Formula, Symmetry, Functional, Electron effective mass [m0]
C6Br4F8N2O6, P-1, rVV10, 1.78